a 6-atom Pd cluster on a free monolayer of MoS2, with one top S in 16 missing, lowest form found, unreacted with the surface by rev-vdW-DF2 (remark: the same calculation in r2SCAN+rVV10 missed its lab check) -> energy per atom relative to the bulk metal 0.93 eV, binding energy per atom against free atoms (positive if bound) 3.09 eV
supported Ru_2 cluster on a single layer of MoTe$_2$, lowest form found, unreacted with the surface by r²SCAN+rVV10 (remark: this method missed its lab check; rests on an intact structure that is metastable against reacting with the surface; the flat form isn't level) -> energy per atom relative to the bulk metal 3.75 eV, binding energy per atom against free atoms (positive if bound) 2.92 eV